DFT results

the gas-phase dissociation Hacnac → CH3NHC(CH)CH3 + CH3CO (parent molecule: 4-methylamino-3-penten-2-one) was studied in ωB97M-V//ωB97X-D3(BJ) (remark: not checked against measurements), where its bond dissociation energy at 0 K equals 4.62 eV.

Within HISS, an O vacancy filled by one H in amorphous In-Ga-Zn oxide, In:Ga:Zn atomic ratio 2:1:1 (E_F − E_CBM = 0, vs. ½O2 and ½H2) (remark: a learned potential made the glass; not checked against measurements) is found to have a standard deviation over sites of the formation energy (charge +1) of 0.44 eV.

Within PBEsol (partly with r2SCAN force constants) + T-matrix and Boltzmann transport, a Mo-for-B substitution in zinc-blende BP (F-43m) (charge state -1, free-carrier scattering neglected) (remark: the same calculation in r2SCAN missed its lab check on dopants that give free carriers; from a small supercell, whose images affect the defect strongly) is found to have a threshold defect concentration (lowering the lattice thermal conductivity at 300 K by 10%) of 9.9e+17 cm⁻³ and a threshold defect concentration (lowering the lattice thermal conductivity at 300 K by 50%) of 2.3e+19 cm⁻³.

SiCl3(a) → SiCl2(a) + Cl(a) on the Si-terminated (111) face of CoSi2 was studied in optB88-vdW//rev-vdW-DF2 (remark: not checked against measurements), where its reaction energy (each species adsorbed separately) equals 0.15 eV.

Migration of the B interstitial in Co (P63/mmc) (ferromagnetic, in the fastest direction, within the (001) plane) was studied in RPBE + harmonic transition-state theory (remark: this method missed its lab check on diffusivities), where its log10 of the diffusivity in m²/s (100 °C) equals -17.7, its log10 of the diffusivity in m²/s (400 °C) equals -12.4, its log10 of the diffusivity in m²/s (800 °C) equals -9.9, its activation energy of diffusion (Arrhenius slope at 400 °C) equals 0.89 eV and its log10 of the diffusion prefactor D0 in m²/s (400 °C) equals -5.7.

Ni in place of one Si atom 3.1 Å below the Si-terminated C54-TiSi2(111) surface (axes a < b < c) was studied in rev-vdW-DF2 (remark: this method missed its lab check on pure metals; the clean surface is partly reconstructed; run without spin, though it may be magnetic), where its substitution energy (Ni taken from ferromagnetic solid Ni, Si returned to solid Si) equals 0.44 eV and its segregation energy (from the like site 4.4 Å deep, negative if this site is favored) equals -0.24 eV.

Within LAK on r2SCAN geometries, an O atom (bonded to 1 In, 1 Ga and 1 Zn; to 1 In, 1 Ga and 2 Zn without the defect; 2.83 Å from the defect) at an O vacancy (charge +2; the missing O was bonded to 3 In and 1 Zn; nearest metals In at 2.2 Å, In at 2.4 Å, Zn at 2.5 Å, In at 2.5 Å and Zn at 3.1 Å) in amorphous InGaZnO4 (remark: such values missed their lab check; a learned potential made the glass) is found to have a quadrupole coupling C_Q of ¹⁷O of 4.27 MHz.

Within r2SCAN+rVV10, Hf-substituted perovskite CaTiO3 (1 Hf on Ti sites per 8 formula units) (stress-free, space group P1, pseudocubic axes a ≤ b ≤ c) (remark: not checked against measurements) is found to have a lattice constant a of 3.824 Å, a lattice constant b of 3.837 Å, a lattice constant c of 3.840 Å, a volume per formula unit of 56.34 Å³, a mean bond angle at the anions that join octahedra of 152.9 degrees and a largest deviation of a cell angle from 90° of 1.1 degrees.